DFT results

- m-HfO2 (010) slab in vacuum (P21/c, 6 cation layers), with 1 × (3 O replaced by 2 N) on each face per 26 Å² cell: r2SCAN+rVV10 (remark: not checked against measurements) separation of cation layers 1 and 2 (layer 1 outermost, mean of the two faces) 2.445 Å, separation of cation layers 2 and 3 (layer 1 outermost, mean of the two faces) 2.605 Å, separation of cation layers 3 and 4 (layer 1 outermost, mean of the two faces) 2.592 Å
- Σ55 (756)[11-2] symmetric tilt grain boundary in fcc Cu: RPBE (remark: the same calculation in r2SCAN missed its lab check) specific grain boundary energy 0.598 J/m^2
- unsupported 6-cation-layer (001) slab cleaved from ferroelectric o-HfO2 (Pca21), polar axis c, 1×2 cell, with 2 × (OH⁻ added on the positive face and H⁺ added on the negative face), doped with 1 Nb for Hf and 1 N for O per 52 Å² cell, dopants in the middle layers: r2SCAN+rVV10 (remark: not checked against measurements) shortest Nb–N distance 1.97 Å, change in bond vectors far from the dopant atoms (mean) 0.02 Å
- scission of surface-bound BHN(CH3)2 into surface-bound N(CH3)2 and BH on Mo(111): optB88-vdW//rev-vdW-DF2 (remark: not checked against measurements) energy change of the surface reaction, each species adsorbed on its own 0.06 eV